| formula | space group | system | theory | remark | E_vac − EF [eV] |
|---|---|---|---|---|---|
| PtSSe | - | N_S defect in a sheet, 1 in every 12 substituted | GGA-PBEsol | doubtful | 5.64 |
| CoNi2Si6 | P-3m1 | (10-10) surface, 6.6 Å film | revPBE | - | 4.56 |
| (100)-oriented ordered Ta₀.₅Nb₀.₅Se₄ surface | P422, #89 | 5.9 Å thick layer | GGA-PBE | - | 4.44 |
| (001)-oriented CoCu surface | P2/m, #10 | 12.1 Å thick layer | GGA-PBE | - | 4.90 |